DFT results

compound  space group  case  measured  functional  remark  result
Pb2SeTe  R-3m  +3% biaxial strain in the (0001) plane  -  GFN1-xTB (tight binding)  -  ΔE vs. the undeformed cell 12.47 meV per atom; mean in-plane stress σ∥ (positive = tensile) 2.401 GPa
WTiC2  P-6  -  -  r2SCAN+SOC  -  E_f 0.0 eV atom⁻¹
trigonal Ga2C  P-3m1, No. 164  constrained to the Al2C lattice  -  WC  -  electronic density of states near the Fermi level (within about 0.2 eV) 0.256 states/eV per atom; average electron speed at the Fermi level 7.016 10⁵ m/s
Hf3Au6Zn2Ga  Immm  on the lattice of Hf3Rh6Zn2Ga  -  HSE06  -  calculated Eg 0.0 eV
BaPtSi3  I4mm  -  -  SevenNet-l3i5 (machine-learned potential)  without LO-TO splitting  highest phonon wavenumber at q = 0 (without LO–TO splitting) 313 cm⁻¹
cubic Al2PtRh  Fm-3m, No. 225  -  -  r2SCAN  -  E_f -1.1 eV atom⁻¹
orthorhombic InAl2Y6Mg3  Immm, No. 71  -  -  HSE06  -  mean atomic volume 25 Å3/atom
orthorhombic RhIrSr2N2  Pmmm, No. 47  -  -  PBEsol  -  E_f -0.6 eV atom⁻¹
RbAsH  P-1  -  -  HSE06  -  unit cell dimension a 12.16 Å; unit-cell edge length b 5.432 Å; unit-cell edge length c 4.882 Å; density 3.329 g/cm3; ⟨dNN⟩ 2.010 Å; mean nearest-neighbour (NN) distance of rubidium for a coordination number of 3 2.959 Å
rhombohedral Al2In3P2Sb3  R3m, No. 160  under biaxial strain of +1.5% in the (0001) plane  -  GAM  without LO-TO splitting  highest phonon wavenumber at q = 0 (without LO–TO splitting) 404 cm⁻¹
chalcopyrite GaCuSe2  I-42d, No. 122  pressurized to 1 GPa  GaCuSe2 (chalcopyrite, I-42d) at ambient pressure: highest zone-centre phonon = 273 cm⁻¹ (single crystal, E mode, Raman)  r2SCAN  without LO-TO splitting  highest phonon wavenumber at q = 0 (without LO–TO splitting) 250 cm⁻¹
tetragonal Cr2HfN  P4/nmm, No. 129  -  -  PBEsol  -  frequency of the lowest Γ-point optical mode (negative values denote imaginary frequencies) 71.34 cm⁻¹
monoclinic InSbTeSSe  Pm, No. 6  -  -  HSE06+D3(BJ)  doubtful: the cell and its end members may not have kept one structure  energy of mixing ΔE_mix (reference states: InSbS2Se and InSbTe2Se, both in space group P21/m) 64.65 meV per atom
monoclinic GaHg2CuTe3S  Cm, No. 8  under biaxial strain of +2.4% in the (001) plane  -  r2SCAN  without LO-TO splitting  highest phonon wavenumber at q = 0 (without LO–TO splitting) 279 cm⁻¹
orthorhombic Cu2LiCsBr4  I222, No. 23  +1% strain along [100], no Poisson relaxation  -  r2SCAN  -  ⟨dNN⟩ 2.482 Å; shortest Li–neighbor distance in the first coordination shell 2.561 Å; maximum distance from Li to its first-shell neighbors 2.561 Å
orthorhombic CuVZr  Imma, No. 74  -  -  r2SCAN  doubtful: a missing or small moment may come from starting with too little spin, or none  electronic density of states near the Fermi level (within about 0.2 eV) 1.468 states/eV per atom; isotropically averaged Drude plasma energy 3.452 eV; ρ0λ averaged over transport directions 9.572 10⁻¹⁶ Ω m²